{"formula": "LiRhP2O7", "sg": "P2_1", "xc": "r2SCAN meta-GGA", "electron DOS mass mde [m0]": 2.6, "effective density of states for electrons at T = 300 K [cm^-3]": 1e+20, "energy separation to the next conduction band [eV]": 0.30, "hole effective mass mh* [m0]": 9.2, "hole DOS effective mass [m0]": 11, "NV (300 K) [cm^-3]": 8.7e+20}
{"formula": "Y2MnO4(AsO4)", "sg": "I-4m2", "xc": "r2SCAN+U", "electron DOS mass mde [m0]": 12, "effective density of states for electrons at T = 300 K [cm^-3]": 1.1e+21, "separation between the lowest conduction band and the next one of the same spin [eV]": 0.41, "hole effective mass mh* [m0]": 16, "hole DOS effective mass [m0]": 10, "NV (300 K) [cm^-3]": 8.5e+20}
{"formula": "CsLaMnTe3", "sg": "Cmcm", "xc": "r2SCAN+rVV10", "electron DOS mass mde [m0]": 3.2, "effective density of states for electrons at T = 300 K [cm^-3]": 1.4e+20, "separation between the lowest conduction band and the next one of the same spin [eV]": 0.00, "hole effective mass mh* [m0]": 2.7, "hole DOS effective mass [m0]": 5.1, "NV (300 K) [cm^-3]": 2.9e+20}
{"formula": "boron subphosphide", "sg": "R-3m", "xc": "r2SCAN meta-GGA", "electron DOS mass mde [m0]": 0.98, "effective density of states for electrons at T = 300 K [cm^-3]": 2.4e+19, "energy separation to the next conduction band [eV]": 1.30, "hole effective mass mh* [m0]": 0.72, "hole DOS effective mass [m0]": 1.9, "NV (300 K) [cm^-3]": 6.5e+19}